DFT results

| Formula | Symmetry | System | Method | Remark | Formation energy [eV] |
|---|---|---|---|---|---|
| AlGaMgSe<sub>3</sub>Te | P1, no. 1 | neutral antisite gallium on the aluminum sublattice, 35 atoms per supercell, pure elements as reference | SevenNet-0 (machine-learned potential) | - | 0.7 |
| InNaRb<sub>2</sub>F<sub>6</sub> | Fm-3m, no. 225 | neutral interstitial rubidium, 30 atoms per supercell, pure elements as reference | SevenNet-0 (machine-learned potential) | - | 1.1 |
| InTlSr<sub>2</sub>I<sub>6</sub> | R3, no. 146 | neutral strontium monovacancy (site 2 of 2), 30 atoms per supercell, pure elements as reference | r2SCAN meta-GGA | - | 5.5 |
| Ca5Mg | P-6m2 | neutral H interstitial, 24-atom cell, Mg-rich | r2SCAN-L | doubtful: it includes the strain energy of another functional's geometry | -1.0 |